First-principles data

formula & symmetry & measured & method & remark & net magnetic moment [μB/atom] \\
\hline
rhombohedral Ga1 Mg3 N3 & R3m & - & HSE06 & - & 0.00 \\
trigonal Li1 Nd1 O2 & P3m1 & - & r2SCAN & 4f moments left out & 0.00 \\
Cs2AgMnCl5 & Pmn21 & - & r2SCAN & - & 0.00 \\
rhombohedral N2 Sn1 Sr1 & R$\bar{3}$m & - & r2SCAN+rVV10 & - & 0.00 \\
tetragonal C5 Ta4 Ti1 & I4/m & - & r2SCAN+rVV10 & - & 0.00 \\
orthoferrite SmFeO$_{3}$ & - & saturation moment per atom 0.0082 μB (orthoferrite, in a saturating field, weak ferromagnetic moment of canted antiferromagnet) & r2SCAN & 4f moments left out & 0.00 \\
monoclinic B1 Gd1 Mg3 Rh5 & P2/m & - & r2SCAN & - & 0.00 \\
tetragonal Ga3 Nb1 Ni4 & P4/mmm & - & PBE & - & 0.00 \\
RaAlGeH & P3m1 & - & r2SCANh & - & 0.00 \\
hexagonal H1 Ho1 Mg1 Pd1 & P$\bar{6}$2m & - & r2SCAN & 4f moments left out & 0.00 \\
rhombohedral Al1 Co1 Gd1 & R$\bar{3}$m & Al1 Co1 Gd1 (C14, P63/mmc): saturation moment per atom 2.33 μB & r2SCAN & the magnetic order is undecided & 2.03 \\
orthorhombic Sn1 Sr2 & Pnma & - & PBE & - & 0.00 \\